DFT results

Al<sub>4</sub>Cu<sub>4</sub>P<sub>12</sub>Se<sub>4</sub>Si<sub>7</sub> [P1, no. 1]; r2SCAN with the gap of HSE06, with independent particles; highest principal refractive index at 1310 nm: 3.07